DFT results

| Compound | Symmetry | Theory | Shear modulus [GPa] | Young's modulus E [GPa] | ν | ρ_calc [g/cm3] | Bulk modulus (K) [GPa] | Universal anisotropy index (5G_V/G_R + K_V/K_R − 6) |
|---|---|---|---|---|---|---|---|---|
| Pd3Ti2 | C2/m | DFT (r2SCAN) | 49.5 | 135 | 0.37 | 9.01 | 167 | 2.2 |
| Sc2Ir3ZnSi4 | P-4m2 | DFT (r2SCAN) | 40.2 | 112 | 0.39 | 8.87 | 164 | 0.47 |
| Al3Ir2Y2 | C2/m | DFT (r2SCAN) | 55.2 | 143 | 0.30 | 7.98 | 113 | 1.0 |
| Cu5SrP2 | Immm | DFT (r2SCAN) | 49.3 | 128 | 0.30 | 6.48 | 105 | 1.0 |